Computed values

compound & space group & theory & result \\
\hline
tetragonal MnNaNbO4 & P4_322, no. 95 & PBE+U & heat of formation -2.6 eV per atom \\
HfSi5N8 & Pm & DFT-PBE & conduction-band effective mass 0.91 m0 \\